Simulation summary

We ran r²SCAN on RuPd5 (space group P-62m) (-1.5% uniaxial strain along [11-20]) (remark: doubtful: the average over energy may be far from the value at the Fermi level itself, and can even change the other way) and found that its density of electronic states g(E) within roughly 0.2 eV on either side of the Fermi level is 1.822 states/eV per atom.
When HfZrCuIn (space group No. 139) (at 15 GPa) is calculated with HSE06 (remark: without LO-TO splitting), the highest Γ-point phonon frequency is 245 cm^-1.